## NaHS (sodium hydrogen sulfide) (space group P21/m), lattice parameters set to NaHSe values
DFT-PBEsol results
calculated direct band gap: 2.780 eV

## MgCoNi2C (space group P4/mmm)
DFT (r2SCAN) results
DOS near E_F (about ±0.2 eV): 0.634 states/eV per atom
shear modulus (VRH average): 89.32 GPa
Young's modulus E in the Hill approximation: 232.9 GPa
elastic stiffness coefficient c11: 340.0 GPa
elastic stiffness coefficient c12: 121.8 GPa
elastic stiffness coefficient c13: 109.6 GPa

## RbAlS2 (space group C2/c)
DFT (r2SCAN) results
harmonic average of the effective mass of holes over crystal directions: 1.690 m0

## MnVCo6Si4 (space group C2/m)
DFT-PBEsol results
heat of formation: -0.5 eV atom⁻¹

## TaVW2 (space group Imm2)
hybrid DFT (HSE06) results
calculated VBM–CBM gap: 0.0 eV

## Hf3Zr3Rh4Cu2 (space group I4/mmm)
PET-MAD-S 1.6 (machine-learned potential) results
heat of formation: -0.6 eV atom⁻¹

## NbMoRh2Al4 (space group P-4m2)
hybrid DFT (HSE06) results
DOS near E_F (about ±0.2 eV): 0.460 states/eV per atom

## ZrSc5Ru2Pt4 (space group I4/mmm)
SG4 results
volume per atom: 17 A^3/atom